| formula | symmetry | case | method | remark | result |
|---|---|---|---|---|---|
| H2O* + I* -> HI* + OH* on Si/Ti-terminated Ti5Si3 (0001) | - | - | RPBE//rev-vdW-DF2 | not checked against measurements; the program warned about an electronic state | reaction energy relative to isolated adsorbed species, without coadsorbate interactions 0.88 eV |
| bare β-Si3N4(0001) | - | surface Si atom (bonded to 3 N, and to C and Mg of the adsorbate; 0.2 Å below the adsorbate-free surface's top heavy atom) beside reacted MgCp2 (split into C5H5Mg (on N and Si) and C5H5 (on Si)), coverage 0.67 per nm² | PBEsol ΔSCF on r2SCAN+rVV10 geometries | its lab check passed, but had no case like this; the surface is metastable, as it has a lower form; other products may be lower | Si 2p3/2 BE (vs. E_vac of the adsorbate-free surface, one-point calibration to experiment) 107.25 eV; EB(Si 2p3/2) − EB(substrate Si 2p3/2) 0.53 eV |
| monoclinic ZrO2 | P21/c | Hg on Zr's site, charge -1, spin 1/2, about C1 symmetry, nucleus: O with 3 Zr at 2.15 to 2.24 Å and 1 Hg at 2.32 Å, 2.66 Å from the atom with the most spin | r2SCAN on HSE06 geometries | this charge is never the stable one | ¹⁷O nuclear quadrupole coupling e²Qq/h -2.60 MHz; spin density integrated over the atom's Voronoi cell 0.103 electrons |
| alpha-Al2O3 | - | Hf_Al-Zr_Al complex, defect charge +1, electron spin 1/2, point symmetry ~C3 | PBEsol on HSE06 geometries | - | net unpaired spin on all aluminum atoms combined 0.02 electrons; net unpaired spin on all hafnium atoms combined 0.26 electrons; net unpaired spin on all oxygen atoms combined 0.31 electrons; net unpaired spin on all zirconium atoms combined 0.41 electrons |
| the gas-phase abstraction W((CH3)3CN)2(N(CH3)2)2 + CH3 → W((CH3)3CN)2(CH3NCH2)(N(CH3)2) + CH4 | - | - | PW6B95-D3(BJ)//ωB97X-D3(BJ) | the same calculation in ωB97M-V missed its lab check on transition metals' reaction enthalpies | ΔH_rxn at 298 K -71.9 kJ/mol |
| bixbyite O3Y2 | - | point defect Ni_Y, 6-fold O-coordinated Y site, mean distance 2.28 Å, total magnetic moment 2 μB for q = -1 and 1 μB for q = -2, metastable configuration for q = -2 | DFT-HSE06 | a real capture probably passes through an excited state; one vibration describes it poorly; such barriers missed their lab check, and real ones can be far lower | classical thermal barrier for electron capture from the 1D configuration-coordinate model, starting charge state -1 0.20 eV |
| additional nickel atom in the amorphous Si4O5N2 matrix | - | in charge state -1, EF = (E_VBM + E_CBM)/2, averaged over the most favourable site per cell | DFT-r2SCAN | not checked against measurements; a learned potential made the glass | solution energy referenced to bulk Ni 1.58 eV; solution energy referenced to the isolated Ni atom -3.01 eV |
| α-cristobalite SiO2(101) slab bearing 4.9 single silanols (≡Si-OH) per square nanometer of surface | - | band of the Si-O stretch of OH bonded to Si (mixed with the motion of the slab's own bonds; bend of OH bonded to Si; 2 modes per cell) at the reacting site before the step O-SiMe3* + GaMe3 → O-GaMe2* + SiMe4 (earlier: SiMe3(NMe2) binds at O-H and loses NMe2 as HNMe2), computational cell 1.6 nm² in area | rev-vdW-DF2 | not checked against measurements | IIR per cell (E ⊥ surface) 2.6 km/mol |
| one F atom on an unsupported h-BN monolayer with a 21.8° misorientation tilt boundary of five- and seven-membered rings bearing B–B bonds | - | two-sided asymmetry of the relaxed defect, with one side defined as upper | HSE06-D3(BJ) on r2SCAN+rVV10 geometries | barely checked against measurements | energy released on binding the free atom at its most stable site 3.11 eV; adsorption energy vs ½ F2 at the lowest-energy site -2.35 eV; energy relative to an adatom on the pristine sheet, at its deepest site -2.02 eV |
| GaAs(110), with one OH on each top Ga and one H on each top As | - | C atom (in C2H5Zn; bonded to 3 H and C) of the adsorbed product of the step O-H* + ZnEt2 → O-ZnEt* + C2H6, coverage 0.74 per nm² | r2SCAN ΔSCF on r2SCAN+rVV10 geometries | not checked against measurements; the surface is metastable, as it has a lower form; the product may have lower forms | carbon 1s binding-energy shift relative to gas-phase Zn(C2H5)2 C bonded to 3 H and C -1.13 eV; initial-state part of the C 1s shift (relative to C bonded to 3 H and C in gaseous ZnEt2) 0.23 eV; final-state (screening) component of the C 1s core-level shift relative to C bonded to 3 H and one C neighbour in gaseous diethylzinc -1.36 eV |
| (Be, W) co-doped anatase TiO2 (1 Be_Ti + 1 W_Ti in 16 f.u.) | - | space group P1, fully optimized lattice, most stable atomic arrangement found | r2SCAN+rVV10 | not checked against measurements | effective coordination number of W 5.3; maximum deviation of tungsten from its ideal crystallographic position 0.21 Å; mean bond distance around Be 1.567 Å; shortest Be–ligand distance 1.558 Å; effective coordination number of Be 3; maximum deviation of beryllium from its ideal crystallographic position 0.87 Å |
| rutile O2Sn | - | Nb_Sn-V_Sn complex, charge -2, spin 1/2, about C1 symmetry, nucleus: Nb with 6 O at 1.80 to 2.17 Å, part of the defect, 5.02 Å from the atom with the most spin | DD-PBE0 on HSE06 geometries | not checked against measurements | ⁹³Nb quadrupolar coupling constant (CQ) 60.8 MHz |
| gas-phase RuOF4 + CH3CH(CH3)OH ⟶ RuO(CH3CH(CH3)O)F3 + HF | - | - | CCSD(T)//ωB97X-D3(BJ) | the same calculation in ωB97M-V missed its lab check on transition metals' reaction enthalpies | ΔH_rxn at 298 K -72.1 kJ/mol |
| gas-phase reaction between Ta(CH3)3Cl2 and CH3 yielding Ta(CH2)(CH3)2Cl2 and CH4 by abstraction | - | - | CCSD(T)//ωB97X-D3(BJ) | the same calculation in ωB97M-V missed its lab check on transition metals' reaction enthalpies | ΔH_rxn at 298 K -28.7 kJ/mol |
| GaN in the NaCl (B1) structure containing 16.7% beryllium and 16.7% titanium on the metal sites | - | σ = 0, single SQS configuration, Ga32Be8Ti8N48 | DFT-r2SCAN | the same calculation in HSE06 missed its lab check | calculated electronic band gap (counting any defect levels) 1.93 eV |
| bixbyite In2O3 | Ia-3 | Cd on In's site, charge +1, spin 1, on the In site with 6 O at a mean 2.19 Å, about C2 symmetry, nucleus: In with 6 O at 2.12 to 2.29 Å, 2.29 Å from the atom with the most spin, mean of 2 alike | PBEsol on HSE06 geometries | a lower, rearranged state exists | CQ(¹¹⁵In) 165 MHz; spin density integrated over the atom's Voronoi cell -0.004 electrons |
| IrAl | Pm-3m | free-standing 5.08 nm thick (110) film, 24 atomic layers, 300 K, current along [1-10] | RPBE on rescaled r2SCAN geometries | not checked against measurements | width-normalized ballistic conductance at ΔEF = -0.2 eV 17.1 G₀/nm; width-normalized ballistic conductance at ΔEF = -0.1 eV 17.4 G₀/nm; width-normalized ballistic conductance at ΔEF = +0.1 eV 19.1 G₀/nm; width-normalized ballistic conductance at ΔEF = +0.2 eV 24.4 G₀/nm |
| periclase (MgO) | - | B_Mg-V_O complex, charge +2, spin 1/2, about Cs symmetry, nucleus: Mg with 5 O at 2.03 to 2.10 Å, with the most spin | DFT-HSE06 | - | ²⁵Mg quadrupolar coupling constant CQ 4.45 MHz; quadrupolar asymmetry parameter ηQ 0.02; spin density integrated over the atom's Voronoi cell 0.159 electrons; s-orbital spin population in the atom's PAW sphere 0.008 electrons; site-projected net spin of p character (PAW sphere) 0.010 electrons; d-orbital spin population in the atom's PAW sphere 0.004 electrons |
| TiSi2 | Cmcm | C49 structure, axes a < c < b, in tension along [100], other stresses relaxed | DFT-r2SCAN | - | transverse strain along [010] at 1% tensile strain -0.2 %; transverse strain along [010] at 2.5% tensile strain -0.6 %; transverse strain along [010] at 5% tensile strain -1.0 %; transverse strain along [010] at 7.5% tensile strain -1.4 %; transverse strain along [010] at 10% tensile strain -2.0 %; transverse strain along [010] at 12.5% tensile strain -2.5 % |
| reaction Pt(MeCp)(CH3)3(g) + 41/4 O2(g) → Pt(s) + 9 CO2(g) + 11/2 H2(g) + 5/2 H2O(g) | - | - | rev-vdW-DF2 | this method missed its lab check, putting depositions too far uphill | electronic energy of reaction -41.65 eV; ΔG at 200 °C with each gas at 1 bar -45.22 eV; ΔG at 300 °C with each gas at 1 bar -45.82 eV; ΔG at 400 °C with each gas at 1 bar -46.44 eV |
| Mo | Im-3m, No. 229 | randomly distributed Rh_Mo substitutional defects, 12.0 defects per 100 lattice sites | DFT-PBEsol | - | ρ 10.7 g cm⁻³; (V − V_perfect)/V_perfect at equal number of lattice sites (uncertainty ≥ 0.5 pp) -1.1 % |
| NTa | P-6m2, No. 187 | isolated 0.72 nm thick (0001) slab, 5 atomic layers, Ta-terminated on both sides, ordered F adlayer of 6.7 atoms/nm² on the top surface, T = 300 K, transport along [11-20] | RPBE on rescaled r2SCAN geometries | not checked against measurements; functionals differ widely on its moments | ballistic-limit G/W 4.63 G₀/nm; specific ballistic conductance Gb/A 0.493 ×10¹⁵ S/m²; (G_bal/A)/(G_bal/A)_bulk 11.9; conductivity relative to bulk at the same constant relaxation time 10.2; ballistic conductance normalized to the clean-film value in the same crystallographic direction 0.565 |
| amorphous gallium zinc oxide with an atomic Ga:Zn ratio of 5:1 | - | Zn atom (bonded to 4 O at 1.96 to 2.00 Å), non-defective cell, melt-quench realization 5 | HSE06 on r2SCAN geometries | such values missed their lab check; a learned potential made the glass | C_Q (e²qQ/h) of ⁶⁷Zn -8.7 MHz |
| NbAl3 | I4/mmm | V on Nb's site, rich limits set by the pure elements or spontaneous vacancies, ignoring other compounds | DFT-r2SCAN | not checked against measurements | defect formation energy of dissolved V, Nb-rich chemical potentials, bulk V reference 0.71 eV; defect formation energy of dissolved V, Al-rich chemical potentials, bulk V reference -1.22 eV |
| amorphous gallium zinc oxide with an atomic Ga:Zn ratio of 1:2 | - | O atom (bonded to 1 Ga and 3 Zn; 2.75 Å from the defect) at an O vacancy holding two H (charge 0; as two H on metals; the missing O was bonded to 2 Ga and 1 Zn; nearest metals Zn at 1.7 Å, Ga at 2.3 Å, Ga at 2.3 Å, Zn at 3.4 Å and Ga at 3.4 Å) | LAK on r2SCAN geometries | such values missed their lab check; a learned potential made the glass | ¹⁷O quadrupole coupling constant (C_Q) 2.99 MHz |
| Si–N bond cleavage in SiF3-NHCH3 (a cluster model of SiCN) by HF together with H3O⁺ in aqueous solution | - | explicit solvation by 3 extra waters, 1 molar etchant in preassociated form, associative channel, distinct from the lowest channel identified | DLPNO-CCSD(T)/CBS//B3LYP-D4 plus ωB97M-V/SMD solvation | this method missed its lab check; ωB97M-V's Si-N barriers are far below those from measured etch rates | largest free energy barrier at 25 °C measured from the reactants or any preceding minimum 74.9 kJ/mol |
| Mg_4 on clean Ge(100)-p(2×2) with buckled dimers | - | most favorable lying-down configuration | r2SCAN+rVV10 | an atom lies within the surface; the flat form isn't level | min. d(Mg–Mg), intracluster 2.94 Å; shortest bond length to surface Ge 2.58 Å; Hirshfeld-partitioned net spin moment on the supported cluster 0.0 μ_B; E_adh, frozen free-cluster reference (positive = bound) 7.42 eV |
| Ga3AlP4 | P-43m | Cr on Ga's site, an ordered alloy | DD-RSH-CAM | this method missed its lab check | maximum stable charge state 1 e |
| amorphous In3GaZn2O8 capped with amorphous Al2O3 | - | Al atom (bonded to 4 O at 1.72 to 1.85 Å; 2.2 Å from the defect's centre; 2.2 Å into the amorphous Al2O3 from the interface) at an O vacancy (charge +2; 2.1 Å into the amorphous Al2O3 from the interface) in a stack | DFT-HSE06 | one small model of the interface; includes a wider rearrangement of the stack; atoms move off their sites | q_IAO(Al) in the ground state 1.37 e |
| Zn and Zr co-doped wurtzite Al0.75Sc0.25N (8.33% and 8.33% of cation sites, respectively) | - | σ = 0, Al28Sc12Zr4Zn4N48 SQS (one configuration), homogeneous P reversal, wurtzite → h-BN-like → inverted wurtzite | HSE06 on r2SCAN+rVV10 geometries | not checked against measurements | ferroelectric switching barrier 77.3 meV per formula unit |
| initially bare Si(100), with buckled dimers (p(2×2)), then modified (added HCl: 3.4 per nm²) | - | recoil ejection of H from the surface, kick along the outward normal to the H atom, which has 1 H-Si bond to the surface and lies 0.52 Å below the highest atom, 1.18 nm² cell at 0 K, one trajectory after a recoil of 3.722 eV | r2SCAN molecular dynamics | - | peak pull-back force F_max(H) 2.96 eV/Å; vertical rise Δz of H at maximum force 0.62 Å; trajectory angle to the surface normal upon detachment of the hydrogen 28 °; E_kin,∥(H) on clearing the surface 0.05 eV; substrate kinetic energy as the hydrogen atom escapes from the surface 0.03 eV; maximum displacement magnitude among slab atoms when the H recoil has just cleared the surface 0.07 Å |
| single Fe adatom at a type-A step edge (square microfacet) of Cu(111) | - | - | transition-state theory on r2SCAN+rVV10 | this method missed its lab check on barriers; only a scale, as the barrier is under 3 kT | k_terrace per path for hopping (T = 25 °C) 1.4e+11 s⁻¹; k_terrace per path for hopping (T = 100 °C) 2.5e+11 s⁻¹; k_terrace per path for hopping (T = 250 °C) 4.6e+11 s⁻¹; k_terrace per path for hopping (T = 400 °C) 6.5e+11 s⁻¹ |